First-principles data

[r²SCAN + SOC] AsSeS (space group P21), holes (remark: The undoped crystal's own electrons and holes change the coefficient by 10 μV/K or more up to 10¹⁸ per cm³ at 900 K, and the second set's often at heavier doping and lower temperature too. Those values hang on the gap, and on giving electrons and holes the same relaxation time. r2SCAN usually makes a gap too narrow. HSE06 gives these bands a gap of 1.90 eV): highest power factor over relaxation time (300 K) = 10 ×10¹⁰ W/(m K² s), highest power factor over relaxation time (600 K) = 22 ×10¹⁰ W/(m K² s), highest power factor over relaxation time (900 K) = 29 ×10¹⁰ W/(m K² s)
[HSE06 + SOC] ordered ZrSe0.5S1.5 (space group C2/m), positive charge carriers (holes): highest power factor over relaxation time (300 K) = 11 ×10¹⁰ W/(m K² s), highest power factor over relaxation time (600 K) = 24 ×10¹⁰ W/(m K² s), highest power factor over relaxation time (900 K) = 36 ×10¹⁰ W/(m K² s)
[HSE06 + SOC] Ag3(NO3)2(N3) (space group Cmc21), electrons: highest power factor over relaxation time (300 K) = 18 ×10¹⁰ W/(m K² s), highest power factor over relaxation time (600 K) = 30 ×10¹⁰ W/(m K² s), highest power factor over relaxation time (900 K) = 34 ×10¹⁰ W/(m K² s)
[HSE06 + SOC] chalcopyrite-type NaPN2, electron carriers: highest power factor over relaxation time (with a coefficient of at least 100 microvolt per K, 900 K) = 21 ×10¹⁰ W/(m K² s)
[r²SCAN + SOC] barium aluminum antimonide (Ba3AlSb3) (space group Cmce), electron carriers (remark: The undoped crystal's own electrons and holes change the coefficient by 10 μV/K or more up to 10¹⁸ per cm³ at 600 K and up to 10¹⁹ at 900 K, and the second set's often at heavier doping and lower temperature too. Those values hang on the gap, and on giving electrons and holes the same relaxation time. r2SCAN usually makes a gap too narrow. HSE06 gives these bands a gap of 0.80 eV): highest power factor over relaxation time (with a coefficient of at least 100 microvolt per K, 300 K) = 3.1 ×10¹⁰ W/(m K² s)
[r²SCAN + SOC] PbS2 (space group I4/mcm), electrons (remark: The undoped crystal's own electrons and holes change the coefficient by 10 μV/K or more up to 10¹⁹ per cm³ at 300 K, up to 10¹⁹ at 600 K and up to 10²⁰ at 900 K, and the second set's often at heavier doping and lower temperature too. Those values hang on the gap, and on giving electrons and holes the same relaxation time. r2SCAN usually makes a gap too narrow. HSE06 gives these bands a gap of 0.25 eV): highest power factor over relaxation time (300 K) = 6.7 ×10¹⁰ W/(m K² s), highest power factor over relaxation time (600 K) = 17 ×10¹⁰ W/(m K² s), highest power factor over relaxation time (900 K) = 29 ×10¹⁰ W/(m K² s)
[HSE06 + SOC] YAgW2O8 (space group C2/m), electrons: highest power factor over relaxation time (300 K) = 12 ×10¹⁰ W/(m K² s), highest power factor over relaxation time (600 K) = 12 ×10¹⁰ W/(m K² s), highest power factor over relaxation time (900 K) = 12 ×10¹⁰ W/(m K² s)
[HSE06 + SOC] yttrium scandium nitride (YScN2) (space group P4/mmm), positive charge carriers (holes): highest power factor over relaxation time (with a coefficient of at least 100 microvolt per K, 300 K) = 9.9 ×10¹⁰ W/(m K² s)
[HSE06 + SOC] barium strontium niobium oxide (Ba3SrNb2O9) (space group P-3m1), positive charge carriers (holes): highest power factor over relaxation time (300 K) = 27 ×10¹⁰ W/(m K² s), highest power factor over relaxation time (600 K) = 40 ×10¹⁰ W/(m K² s), highest power factor over relaxation time (900 K) = 46 ×10¹⁰ W/(m K² s)
[r²SCAN + SOC] LaInTeO6 (space group P-31c), positive charge carriers (holes) (remark: The holes are so heavy that they may hop rather than move in bands, which the calculation assumes): highest power factor over relaxation time (300 K) = 17 ×10¹⁰ W/(m K² s), highest power factor over relaxation time (600 K) = 19 ×10¹⁰ W/(m K² s), highest power factor over relaxation time (900 K) = 18 ×10¹⁰ W/(m K² s)
[HSE06 + SOC] Sr2Zn3(PO4)2(TeO3)2 (space group P21/c), electrons: highest power factor over relaxation time (300 K) = 4.7 ×10¹⁰ W/(m K² s), highest power factor over relaxation time (600 K) = 11 ×10¹⁰ W/(m K² s), highest power factor over relaxation time (900 K) = 14 ×10¹⁰ W/(m K² s)
[r²SCAN + SOC] RhAsP (space group P2_1/c), electron carriers (remark: The undoped crystal's own electrons and holes change the coefficient by 10 μV/K or more up to 10¹⁹ per cm³ at 600 K and up to 10²⁰ at 900 K, and the second set's often at heavier doping and lower temperature too. Those values, of which some even have their sign reversed, hang on the gap, and on giving electrons and holes the same relaxation time. r2SCAN usually makes a gap too narrow. HSE06 gives these bands a gap of 0.87 eV): highest power factor over relaxation time (300 K) = 38 ×10¹⁰ W/(m K² s), highest power factor over relaxation time (600 K) = 79 ×10¹⁰ W/(m K² s), highest power factor over relaxation time (900 K) = 99 ×10¹⁰ W/(m K² s)